Calculations on strontium phosphide (No. 164) with DFT-PBEsol yield a lattice constant a of 5.084 Å, a lattice constant c of 6.577 Å, a density of 3.663 g/cm³ and a mean distance to the nearest neighbour of 3.056 Å. Experiment gives Sr3P2 (phase not stated) a density of 2.68 g/cm³.